| Crystal | Space group | System | Method | Remark | Highest-frequency Γ mode without LO–TO splitting [cm^-1] |
|---|---|---|---|---|---|
| ordered Sc0.5Ga0.5N | P3m1 | -3% strain applied along the [1-100] axis | DFT-r2SCAN | without LO-TO splitting | 644 |